Calculated properties

| formula | space group | method | lattice parameter a [Å] | unit-cell parameter c [Å] |
|---|---|---|---|---|
| Sn3Si2Ge5 | R3m | GGA-PBEsol | 4.171 | 51.02 |